When TiZrCN in P4/mmm is calculated with DFT-r2SCAN, the density of states within about 0.2 eV of the Fermi level is 0.290 states/eV per atom and the mean Fermi velocity is 6.888 10⁵ m/s.